Computed values

According to PBE, the (1 0 0) surface of TiNbO$_4$ (Cmmm, #65) (16.6 Å thick film) has an electron work function of 4.66 eV.

According to RPBE, a (311) film of Rh (about 11 Å thick, with Pt for the outermost Rh) has a N(E) within ~0.2 eV of E$_F$ of 1.373 states/eV per atom.